Simulation summary

## TiPt5P (space group P4/mmm), +3% biaxial strain in the (001) plane, other dimensions held
DFT-r2SCAN results
mean NN distance: 2.598 Å
shortest Ti–neighbor distance in the first coordination shell: 2.821 Å
distance from titanium to the furthest atom in its first coordination sphere: 2.867 Å